First-principles data

α-quartz GeO2 in P3121, no. 152 by AM05 => calculated direct gap Eg,dir 3.679 eV; vs observed: band gap 6.6 eV (hexagonal, quartz type)
SnInCu in F-43m, no. 216 by r2SCAN => D(E) averaged from about 0.2 eV below to about 0.2 eV above EF 0.342 states/eV per atom, avg. Fermi velocity vF 11.85 10⁵ m/s, polycrystalline shear modulus in the Voigt-Reuss-Hill approximation 26.95 GPa, E_Hill 72.03 GPa, second-order elastic constant C11 114.1 GPa, second-order elastic constant C12 53.13 GPa
Cu2CaSiS4 in I-42m, no. 121, +1.6% uniaxial strain along [100], other dimensions held by RS-DDH => calculated energy band gap 3.15 eV
CsRb2InCl6 in R3 by optB88-vdW => average electron effective mass 0.65 m_0
NiZnAl in Pmmm by r2SCAN => formation energy per atom -0.33 eV/atom
InTl2LuCl6 in R3, no. 146 by PET-OMat-S (machine-learned potential) => bulk modulus 15 GPa
Sn2Cu2Sr in C2/m, no. 12, +2% uniaxial strain along [001] by PET-MAD-S 1.6 (machine-learned potential) => lowest zone-center optical phonon frequency (negative if imaginary) 79.70 cm⁻¹
alpha-SnO, -1% uniaxial strain along [110] by rVV10 => E(ε) − E(0) 0.887 meV per atom, σ_uniaxial (tensile > 0) -1.541 GPa
BeRb2Cs2AsP in R3m, no. 160, +1.5% biaxial strain in the (0001) plane by HSE06 => calculated energy band gap 1.36 eV
Li3K2I5 in C2/m, no. 12, +1.8% shear strain between [001] and [010] by HSE06 => calculated direct gap Eg,dir 4.911 eV, E(ε) − E(0) 0.234 meV per atom, tangential stress 0.117 GPa
NbVCN in I41md, no. 109 by PBEsol => D(E) averaged from about 0.2 eV below to about 0.2 eV above EF 0.628 states/eV per atom, polycrystalline shear modulus in the Voigt-Reuss-Hill approximation 178.7 GPa, E_Hill 449.7 GPa, second-order elastic constant C11 683.9 GPa, second-order elastic constant C12 153.0 GPa, second-order elastic constant C13 144.2 GPa
AlBN2 in P3m1, +2.25% shear strain between [11-20] and [1-100] by r2SCAN => E(ε) − E(0) 1.735 meV per atom, tangential stress 2.953 GPa
Ca3AsBrCl2 in P4/mmm, no. 123 by rVV10 => harmonic mean of the directional hole effective masses 0.380 m_0, polycrystalline shear modulus in the Voigt-Reuss-Hill approximation 25.71 GPa, E_Hill 63.40 GPa, second-order elastic constant C11 91.23 GPa, second-order elastic constant C12 11.63 GPa
ZrPbP2O8 in P-3m1, no. 164 by LDA => formation energy per atom -2.74 eV/atom
PtTaHfSe6 in P3m1, no. 156 by LDA => D(E) averaged from about 0.2 eV below to about 0.2 eV above EF 0.293 states/eV per atom
BiSeCl in P3m1 by PET-OMat-S+D3(BJ) (machine-learned potential) => average volume per atom 29.5 Å³ per atom